compound	space group	functional	atomic volume [Å3/atom]
Pb$_2$Sb$_2$O$_5$	P$\bar{3}$m1	rev-vdW-DF2	17